DFT results

Al2(SeO4)3 [R-3] | hybrid DFT (HSE06) | calculated smallest direct gap: 5.69 eV | calculated band gap including spin-orbit coupling: 5.69 eV